Simulation summary

r²SCAN+rVV10//rev-vdW-DF2 gives CH₃O adsorbed on (321)-oriented Mo precovered with ethylbenzene at 1.2 × 10¹⁴ molecules/cm² (1.67 nm² cell, PhEt: ethylbenzene) (remark: the same calculation in rev-vdW-DF2 missed its lab check on clean surfaces) a formation energy taking CH₄(g), H₂O(g) and H₂(g) as reference states of -0.86 eV.

r²SCAN+rVV10 gives an N atom (in C6H18N3Sn; bonded to 2 C and Sn, and to Ge of the surface; one of 2 alike) of the adsorbed product of the step Sn(NMe2)4 → Sn(NMe2)3* + NMe2* on clean (100) surface of germanium with p(2×2) ordering of buckled dimers (θ = 0.78 nm⁻²) (remark: the product may have lower forms) a minimum N–C bond length of 1.47 angstrom, a largest bond length d(N–C) of 1.48 angstrom, a nitrogen–tin bond length of 2.32 angstrom, an adsorbate–surface N–Ge bond length of 2.05 angstrom and a Δz above the uppermost heavy atom of the adsorbate-free surface of 1.4 angstrom.

ωB97M-V//ωB97X-D3(BJ) predicts that the gas-phase dissociative electron attachment e⁻ + YCl2(OtBu) → YCl2⁻ + OtBu (remark: not checked against measurements) has a thermodynamic energy threshold E_thr at 0 K of 3.60 eV.

harmonic transition-state theory on r²SCAN+rVV10//rev-vdW-DF2 gives the reaction SiH3Cl* → SiH3* + Cl* on Co/Si-terminated CoSi(100) precovered with 1.9 (Cp) per nm² (1.56 nm² cell) (remark: the same calculation in rev-vdW-DF2 missed its lab check on clean surfaces' barriers; it may split as it lands; the barrier may be too high, as the path starts above the reactants' lowest state; the slab's lower magnetic state isn't used) a log10(kf/s⁻¹) at 200 °C of 6.4, a log10(kf/s⁻¹) at 300 °C of 7.5 and a log10(kf/s⁻¹) at 400 °C of 8.3.

transition-state theory on RPBE with r²SCAN+rVV10's prefactor predicts that a Pb adatom on Ag(111) (remark: the same calculation in r2SCAN+rVV10 missed its lab check on barriers; only a scale, as the barrier is under 3 kT) has a per-path rate constant for hopping in the lowest-barrier direction at 25 °C of 2.2e+11 s⁻¹, a per-path rate constant for hopping in the lowest-barrier direction at 100 °C of 2.9e+11 s⁻¹, a per-path rate constant for hopping in the lowest-barrier direction at 250 °C of 3.9e+11 s⁻¹ and a per-path rate constant for hopping in the lowest-barrier direction at 400 °C of 4.7e+11 s⁻¹.

r²SCAN gives an O vacancy with added 2 H near the interface of GeO2 on Ge(001) (0.4 Å into the amorphous GeO2 from interface 1) (remark: one site in one model; not checked against measurements) a passivation energy relative to H₂ molecules (negative if exothermic) with the Fermi level at Ge midgap of -0.69 eV.

r²SCAN on HSE06 geometries predicts that a Zn–Fe defect pair (Zn_Ga–Fe_Ga) in GaN (gallium(III) nitride) (charge 0, spin 2, about C1 symmetry, nucleus: Ga with 4 N at 1.94 to 1.99 Å, 3.19 Å from the atom with the most spin) (remark: the isotropic part lacks core polarization; in a test radical the isotropic part was over 25% off the all-electron value) has a Fermi contact term for ⁶⁹Ga of 13.2 MHz and an anisotropic part (A∥ − a_iso)/2 of the ⁶⁹Ga hyperfine interaction of 0.57 MHz.

r²SCAN predicts that a H–H defect pair (Hᵢ–Hᵢ) in rhombohedral lanthanum aluminum oxide (R3̄c) (charge 0, Ci symmetry, local vibrational mode: the highest of 5, mainly a stretch of H-H) has an anharmonic fundamental wavenumber without mode coupling of 3685 cm^-1, an anharmonic wavenumber of the first overtone of 7099 cm^-1, an anharmonic fundamental frequency with both H atoms replaced by D of 2664 cm^-1, an anharmonic isotopic frequency ratio ν_H/νD of 1.384 and an anharmonic frequency shift relative to the harmonic value of -6.8 %.

HSE predicts that Na on Ga's site in zinc-blende GaAs (F-43m) (in its lowest form at each charge) has a relaxation volume (charge state -1, electron reservoir at the VBM) of 13.2 Å^3, a ΔV_rel (q = -1, EF = EC) of -5.5 Å^3, a strain derivative of the defect formation energy, dE_f/dε, for biaxial tension in the (001) plane, q = -1, EF at the VBM of -69 meV/%, a rate of change of the formation energy with uniaxial-stress tensile strain along [110], q = -1, Fermi energy at the valence band edge, lowest value over orientations of -42 meV/% and a formation energy change per unit tensile strain under [110] uniaxial stress, highest value over orientations, q = -1, EF at the valence band maximum of -25 meV/%.

HSE gives Ca incorporated on the In sublattice (Ca_In) in bixbyite indium sesquioxide (Ia3̄) (C2 site of the In sublattice, net charge +1) a Ca–O distance to the 4 nearest O neighbors of 2.24 angstrom, a Ca–O bond-stretching force constant (4 nearest O neighbours) of 5.0 eV/Å², a calcium–oxygen separation for the 5th to 6th closest neighbouring oxygen atoms of 2.28 angstrom and a k_stretch(Ca–O) for the 5th–6th nearest O of 3.7 eV/Å².

rev-vdW-DF2 gives the reaction Ir(MeCp)(cod)* + O* → Ir(cyclo[CCH2CH2CHCHCH2CH2CH])(MeCp)* + OH* on Ir(111) precovered with 5.0 O per nm² (1.61 nm² cell, cod: 1,5-cyclooctadiene) (remark: this method missed its lab check on clean surfaces' barriers; the clean surface's cell may differ in width) a transition-state destabilization relative to the clean surface, both energies referenced to the gas (positive = less stable) of 0.13 eV.

ωB97M-V/SMD//B3LYP-D4 predicts that the Si–Ge bond oxidation reaction between SiH(OH)₂-GeH₃ (cluster representation of SiGe) and the aqueous H₂O₂/HCl system (3 extra waters included explicitly, relative to the preassociated etchant at 1 M, multistep oxidation path) (remark: this method missed its lab check) has a ΔE_elec of the reactant complex vs. separated reactants of -43.6 kJ/mol, a TS1 electronic energy relative to infinitely separated reactants (Si-O bond forming, H transferring) of -1.1 kJ/mol, an electronic energy change from the separated reactants to the first intermediate (adduct) of -6.2 kJ/mol, a ΔE(TS2, H transfer) relative to separated reactants of -1.1 kJ/mol, an Eel(INT2, adduct) − Eel(separated reactants) of -11.8 kJ/mol and an electronic energy of the third transition state relative to the separated reactants (Ge-O forms, Si-Ge breaks, O-O breaks and H transfer) of 33.4 kJ/mol.

HSE06 on r²SCAN geometries gives SiGe (F-43m) with 6.25% of the Si atoms replaced by O (1.5×10²¹ cm⁻³) (ordered alloy, periodic array of neutral dopants, at the undoped r2SCAN lattice, site symmetry mm2, no spin-orbit coupling) (remark: not checked against measurements; the host is distorted throughout the cell; another form is close in energy, and other methods may prefer it) a change in energy on doping of the lowest level arising from the conduction band edge splitting of -0.359 eV, a fraction of conduction-band-edge spectral weight in the lowest of the split levels of 9 %, a doping-induced shift of the second-lowest level of the split conduction band edge of 0.319 eV and a CB-edge spectral weight in the 2nd-lowest split level of 75 %.

optB86b-vdW gives a bilayer of GaSe-type GaInS2 (S-In-Ga-S from the bottom) on SnSe2 in AbC CbbC stacking (stacking written from the bottom layer up, anion sites capitalized, lattice mismatch fully accommodated by strain) (remark: not checked against measurements; sensitive to the choice of valence shells) an energy relative to AbC AccA stacking of 74.61 meV per unit cell and a van der Waals gap (distance between facing atomic planes) of 3.675 angstrom.

HSE06 ΔSCF on r²SCAN+rVV10 geometries gives an O atom (bonded to Mo) of intact adsorbed MoO2Cl2 on clean wurtzite ZnO(101̄0) (θ = 0.75 nm⁻²) (remark: not checked against measurements; partly dissociated, with a bond stretched by over 18%; at best metastable, as a reacted form is lower; less sure, as electrons probably drifted into a level that the hole pulls down) an O 1s binding energy minus that of O bonded to Mo in gaseous MoO₂Cl₂ of -1.74 eV.

transition-state theory with Eckart tunneling on ωB97M-V//ωB97X-D3(BJ) predicts that the insertion SiH₂Cl₂(g) + GeH₂(g) → GeH₃SiHCl₂(g) (remark: this method missed its lab check on rates; a lower saddle may exist; overstated, as the saddle lies below the reactants; may be far slower at low pressure) has a base-10 logarithm of the high-pressure-limit probability of reaction per collision at 100 °C of -3.3, a base-10 logarithm of the high-pressure-limit probability of reaction per collision at 200 °C of -3.5, a base-10 logarithm of the high-pressure-limit probability of reaction per collision at 300 °C of -3.6 and a base-10 logarithm of the high-pressure-limit probability of reaction per collision at 400 °C of -3.7.

GGA-PBEsol gives the band of the wag of CH2 bonded to two C (mixed with the bend of CH bonded to two C and Ru; C-C stretch of CH bonded to two C and Ru; one mode per cell) at the reacting site after the step O-H* + Ru(EtCp)(dmpd) → O-Ru(EtCp)* + Hdmpd (dmpd = 2,4-dimethylpentadienyl) on OH-covered monoclinic HfO₂(1̄11) (2.3 terminal OH nm⁻², 2.3 bridging OH nm⁻²) (A_cell = 1.3 nm²) (remark: such values missed their lab check in r2SCAN+rVV10; the product may have lower forms) a harmonic frequency of 1294 cm^-1.

PBEsol ΔSCF on r²SCAN+rVV10 geometries predicts that an N atom (bonded to 2 C and Si) of intact adsorbed SiMe2(NMe2)2 on clean In₀.₅Ga₀.₅As(110) slab (θ = 0.69 nm⁻²) (remark: not checked against measurements; the alloy is an ordered stand-in) has a N 1s core-level binding energy minus that of N bonded to 2 C and one Si in SiMe2(NMe2)2(g) of -0.03 eV.

PBEsol on HSE06 geometries predicts that Ge on La's site next to Ge on La's site in hexagonal La2O3 (P-3m1) (charge -1, spin 1/2, about C1 symmetry, nucleus: La with 7 O at 2.30 to 2.93 Å, 3.82 Å from the atom with the most spin) (remark: this charge is never the stable one; the isotropic part lacks core polarization) has an isotropic hyperfine constant a_iso of ¹³⁹La of 38.6 MHz and a lanthanum-139 axial hyperfine parameter b (with A∥ = a + 2b) of 2.86 MHz.

HSE predicts that H_i in a-In-Ga-O (In:Ga = 3:1) (3 sites averaged, local shell In1Ga1) (remark: a learned potential made the glass; probably too shallow; leaves out levels buried in the valence band; some of its traps are shallow in r2SCAN, and may ionise in a larger cell) has an occupied KS level of H measured from the conduction-band minimum, q = -1 of -1.66 eV.

r²SCAN gives iron impurity atoms dissolved in ZrC (zirconium monocarbide) (Fm3̄m) (rich limits from the elemental reference phases or the onset of spontaneous vacancy formation, neglecting secondary compound phases) (remark: this method missed its lab check) a Zr-rich equilibrium activation enthalpy of diffusion via V_C, with its most stable site as the zero of energy of 2.21 eV and a C-rich equilibrium activation enthalpy of diffusion via V_C, with its most stable site as the zero of energy of 5.60 eV.

DD-r²SCAN predicts that a Nb–F defect pair (Nb_Zr–F_O) in monoclinic zirconium oxide (P2₁/c) (minimum-energy configuration at every charge state) (remark: the pair may not be bound; not checked against measurements) has a lowest diagonal component of the elastic dipole tensor in its principal axes, for charge state +2 and a Fermi level at the valence band edge (positive if it swells the crystal) of -12.0 eV, a middle of the three eigenvalues of the elastic dipole P, charge state q = +2, Fermi level pinned at the VBM, P > 0 for expansion of -2.0 eV and a largest elastic dipole eigenvalue at charge +2, Fermi energy at the valence-band maximum (positive if the lattice expands) of -0.6 eV.

LDA predicts that polar Pca2₁ HfO₂ containing Y on 6.25% of cation sites together with compensating O-site vacancies on 1.56% of O sites (film orientation (111), biaxial strain 0%, one Hf₃₀Y₂O₆₃ SQS, switching path: uniform, via Pbcm, oxygen through the cation planes) (remark: not checked against measurements) has an energy barrier for polarization reversal of 164.0 meV per formula unit, a relative energy of the reversed state (initial state = 0, dopants not redistributed) of 2.8 meV per formula unit and a switched charge density along c divided by two (Ps) of 67.0 μC/cm2.

G0W0@ωB97X-D3(BJ)//ωB97X-D3(BJ) predicts that gaseous MoCl(CO)2 (name: dicarbonylchloromolybdenum) (remark: not checked against measurements; a ground state's spin is unsure) has an EB of occupied level 13 (numbered from the HOMO, degenerate levels grouped) of 19.5 eV, an EB of occupied level 14 (numbered from the HOMO, degenerate levels grouped) of 24.0 eV and an EB of occupied level 15 (numbered from the HOMO, degenerate levels grouped) of 35.1 eV.

r²SCAN gives interfacial Ge in the Rh(111)/Al₂O₃(0001) coincidence interface (alpha polymorph of Al₂O₃, Al-terminated) (Γ = 1/0.75 atoms/nm², 3:1 interface supercell, twisted by 30°, Al₂O₃ lattice strained -2.2% and -2.2%) (remark: this method missed its lab check; an idealized interface, with no sites tried inside the Al2O3; the cell's two interfaces act on each other across the thin layer; the host has moments that may be an artifact) a change in Griffith work of interfacial separation per solute atom (Rice-Wang, negative if embrittling), solute on the rhodium fracture surface of -0.58 eV and an areal change in interface separation energy caused by the solute, solute left on the Rh surface of -0.12 J/m².

rev-vdW-DF2//r²SCAN+rVV10 predicts that the etch step (*N)3Si(NH2) + HF(g) → (*N)3SiF + NH3(g) (HF replacing NH2, with a neighbouring group of the surface as the proton's relay) on a-Si₃N₄ surface at coverages of 4.3 nm⁻² for NH₂ and 4.3 nm⁻² for NH (Si site with initial Si-N bond lengths of 1.72, 1.75, 1.77 and 1.77 Å, cleavage of the 1.72 Å bond, 1.16 nm² surface cell) (remark: not checked against measurements; its edge-sharing tetrahedra may be unusually reactive; one patch of a glass that a learned potential made; one site of one small amorphous model; the surface is metastable, as it has a lower form) has a reaction energy from separated reactants to separated products of -0.98 eV, an energy change on forming the adsorbed products from the separated reactants of -1.19 eV and a desorption energy of the gas-phase product of 0.21 eV.

GGA-PBEsol predicts that random substitution of tantalum by silver in Ta (tantalum metal) (Im3̄m) (6.0 for every 100 atomic sites of the perfect crystal) has an rms displacement u_rms of atoms from their lattice sites of 0.04 angstrom and a largest eigenvalue of the strain tensor relative to the volume-matched perfect crystal, in any cell, accurate to within 2 points of 0.4 %.

r²SCAN+rVV10//rev-vdW-DF2 predicts that SiH₂I₂ adsorbed on Si-terminated PtSi(011) (axes b < a < c) precovered with 17.7 Pt per nm² (lateral cell area: 1.58 nm²) (remark: the same calculation in rev-vdW-DF2 missed its lab check on clean surfaces; an adsorbed state may be short-lived; it may split as it lands) has an energy of adsorption (negative = exothermic) of -1.48 eV and an E_ads − E_ads(clean surface), positive if weaker of -0.84 eV.

ωB97X-D3(BJ) gives the gas-phase TS for protolytic formation of W(NH₂)₄Cl₂ from W(NH₂)₃Cl₃ and NH₃ with release of HCl (step 2 of the 2-step singlet mechanism) a H–Cl distance (bond formed in the reaction) of 1.29 angstrom and a bond order (Mayer) of the H–Cl bond formed on going from reactants to products of 0.93.

PW6B95-D3(BJ)//ωB97X-D3(BJ) gives an intermediate in the gas-phase formation of WH₄Cl and AlH₂Cl from WH₃Cl₂ and AlH₃ via ligand exchange (spin doublet, holding both the reactant bond and the product bond) (remark: not checked against measurements; strong spin-orbit coupling is left out) an enthalpy change from the free reactants at 298 K of -150.5 kJ/mol.

r²SCAN+rVV10 predicts that θ-TaN(0001) with a full layer of NH in the next N sites and adsorbed WCl₅ (1.12 intact molecules per nm²) (remark: the program warned about an electronic state; an idealized termination) has a total Bader charge summed over the adsorbate atoms, net of nuclear charge of -0.66 e, a change in work function on adsorption (ΔΦ) of 2.29 eV and an absolute value of the Hirshfeld magnetic moment on the adsorbate of 1.74 μ_B.

TASK on r²SCAN geometries predicts that c-BN:Sn (F-43m) with Sn_B on 6.25% of B sites, 5.3×10²¹ cm⁻³ (periodic charge-neutral doping, pristine r2SCAN lattice constants, SOC not included) (remark: the same calculation in HSE06 missed its lab check) has a calculated doped-minus-undoped band gap difference using the host-like band edges of -0.429 eV.